Computed values

compound	space group	method	result
C15H13MnN2O4	P-1	r2SCAN+rVV10	mean Bader effective charge Q_B of N -1.29 e; mean Bader effective charge Q_B of H 0.06 e; mean Bader effective charge Q_B of Mn 1.19 e; mean Bader effective charge Q_B of C 0.36 e; mean Bader effective charge Q_B of O -1.21 e
monoclinic Na₂LiUS₄	P2/m	r2SCAN	mean Bader effective charge Q_B of Na 0.86 e; mean Bader effective charge Q_B of Li 0.91 e; mean Bader effective charge Q_B of U 2.18 e; mean Bader effective charge Q_B of S -1.20 e
La2Sc2Ge2C	I4/mmm	r2SCAN	mean Bader effective charge Q_B of La 1.49 e; mean Bader effective charge Q_B of Sc 1.61 e; mean Bader effective charge Q_B of Ge -2.03 e; mean Bader effective charge Q_B of C -2.13 e
hexagonal YHg₂	P6/mmm	r2SCAN	mean Bader effective charge Q_B of Y 1.66 e; mean Bader effective charge Q_B of Hg -0.83 e
orthorhombic NaAlF₄	Cmcm	r2SCAN	mean Bader effective charge Q_B of Na 0.91 e; mean Bader effective charge Q_B of Al 2.65 e; mean Bader effective charge Q_B of F -0.89 e
Zr2Pd3	Cmcm	r2SCAN	mean Bader effective charge Q_B of Zr 1.68 e; mean Bader effective charge Q_B of Pd -1.12 e
Rb3YPu2S6	C2/m	r2SCAN+rVV10	mean Bader effective charge Q_B of Rb 0.80 e; mean Bader effective charge Q_B of Y 2.03 e; mean Bader effective charge Q_B of Pu 1.83 e; mean Bader effective charge Q_B of S -1.35 e
tetragonal CuAg₂Au	P4/nmm	r2SCAN	mean Bader effective charge Q_B of Cu 0.27 e; mean Bader effective charge Q_B of Ag 0.09 e; mean Bader effective charge Q_B of Au -0.45 e
monoclinic Pb₂VO(SeO₃)₃	P2₁/c	r2SCAN+U	mean Bader effective charge Q_B of Pb 1.51 e; mean Bader effective charge Q_B of V 2.17 e; mean Bader effective charge Q_B of Se 2.07 e; mean Bader effective charge Q_B of O -1.14 e
NiScGaO4	Imma	r2SCAN+U	mean Bader effective charge Q_B of Ni 1.31 e; mean Bader effective charge Q_B of Sc 2.09 e; mean Bader effective charge Q_B of Ga 1.94 e; mean Bader effective charge Q_B of O -1.33 e
monoclinic Cu₂ZnSiTe₂Se₂	C2	r2SCAN	mean Bader effective charge Q_B of Cu 0.31 e; mean Bader effective charge Q_B of Zn 0.71 e; mean Bader effective charge Q_B of Si 1.39 e; mean Bader effective charge Q_B of Te -0.45 e; mean Bader effective charge Q_B of Se -0.91 e
SrZrPt2	P4/mmm	r2SCAN	mean Bader effective charge Q_B of Sr 1.32 e; mean Bader effective charge Q_B of Zr 1.84 e; mean Bader effective charge Q_B of Pt -1.58 e
orthorhombic Th₃WN₆	Cmc2₁	r2SCAN	mean Bader effective charge Q_B of Th 2.51 e; mean Bader effective charge Q_B of W 2.35 e; mean Bader effective charge Q_B of N -1.65 e
tetragonal Cr₃CoRh₄	I4/mmm	r2SCAN	mean Bader effective charge Q_B of Cr 0.85 e; mean Bader effective charge Q_B of Co 0.23 e; mean Bader effective charge Q_B of Rh -0.70 e
tetragonal Pd₄Pt₄Ag	I4/mmm	r2SCAN	mean Bader effective charge Q_B of Pd 0.07 e; mean Bader effective charge Q_B of Pt -0.13 e; mean Bader effective charge Q_B of Ag 0.22 e
monoclinic K₃LaAc₂S₆	C2/m	r2SCAN+rVV10	mean Bader effective charge Q_B of K 0.81 e; mean Bader effective charge Q_B of La 1.93 e; mean Bader effective charge Q_B of Ac 2.06 e; mean Bader effective charge Q_B of S -1.41 e
trigonal FeBPO₄(OH)₂	P3₂21	r2SCAN+U	mean Bader effective charge Q_B of Fe 1.56 e; mean Bader effective charge Q_B of H 0.62 e; mean Bader effective charge Q_B of B 2.46 e; mean Bader effective charge Q_B of P 3.89 e; mean Bader effective charge Q_B of O -1.53 e
orthorhombic TaFeGe	Pnma	r2SCAN	mean Bader effective charge Q_B of Ta 1.06 e; mean Bader effective charge Q_B of Fe 0.05 e; mean Bader effective charge Q_B of Ge -1.11 e
RuIrCu	P4/nmm	r2SCAN	mean Bader effective charge Q_B of Ru 0.15 e; mean Bader effective charge Q_B of Ir -0.29 e; mean Bader effective charge Q_B of Cu 0.14 e
tetragonal K₂CrI₄	I4/mmm	r2SCAN+U+rVV10	mean Bader effective charge Q_B of K 0.86 e; mean Bader effective charge Q_B of Cr 1.10 e; mean Bader effective charge Q_B of I -0.70 e
A15 V₃Sb	-	r2SCAN	mean Bader effective charge Q_B of V 0.45 e; mean Bader effective charge Q_B of Sb -1.36 e
skutterudite PrOs₄As₁₂	-	r2SCAN	mean Bader effective charge Q_B of Pr 1.75 e; mean Bader effective charge Q_B of Os -0.13 e; mean Bader effective charge Q_B of As -0.10 e
tetragonal Y₅Ni₂Te	I4/mcm	r2SCAN	mean Bader effective charge Q_B of Y 1.31 e; mean Bader effective charge Q_B of Ni -2.26 e; mean Bader effective charge Q_B of Te -1.83 e
monoclinic C₄H₈Cl₂O₂Sn	P2₁/c	r2SCAN+rVV10	mean Bader effective charge Q_B of Sn 1.93 e; mean Bader effective charge Q_B of H 0.08 e; mean Bader effective charge Q_B of C 0.23 e; mean Bader effective charge Q_B of O -1.28 e; mean Bader effective charge Q_B of Cl -0.45 e